PBEsol on HSE06 geometries run on h-BN in P63/mmc, Be_B–C_B complex, at the measured lattice, charge -1, spin 1/2, about Cs symmetry, nucleus: B with 3 N at 1.44 to 1.45 Å, 2.47 Å from the atom with the most spin finished: isotropic ¹¹B hyperfine coupling a = 2.34 MHz, axial ¹¹B hyperfine coupling b (A∥ = a + 2b) = 2.77 MHz, quadrupole coupling eQVzz/h of ¹¹B = 3.13 MHz, net spin on the atom (in its Voronoi cell) = 0.042 electrons